With r2SCAN meta-GGA, we obtain for an O atom (bonded to 2 In, 1 Ga and 1 Zn; 3.47 Å from the defect) at interstitial H (charge +1; as a hydroxyl; nearest metals Zn at 2.5 Å, Zn at 2.6 Å, In at 2.7 Å, Zn at 2.9 Å and Zn at 3.0 Å) in InGaZnO₄ quenched into the amorphous state at 3 K ps⁻¹ (remark: not checked against measurements; a learned potential made the glass; without the cell's charged background, about 0.2 eV higher per unit of positive charge; with the core hole its sign may differ) a ΔEB(O 1s, initial state) with respect to the pristine-film O average of 0.15 eV and an initial-state ΔBE(O 1s) vs. the same atom without the defect of -0.04 eV. With r²SCAN+rVV10, we obtain for an unsupported (001) nanosheet comprising 2 cationic layers of orthorhombic Pca21-HfO₂ (P ∥ c, OH⁻(ads) on the P+ face and H⁺(ads) on the P− face, 1 of each per 26 Å² cell) (remark: not checked against measurements) an average bond distance in metal layer 1 counting from the positively polarised surface of 2.073 angstrom and an average bond distance in metal layer 2 counting from the positively polarised surface of 2.090 angstrom.